HISS gives the (010) MgCu2SiSe3Te surface [Cm] (12.2 Å film) an ionization potential of 6.40 eV.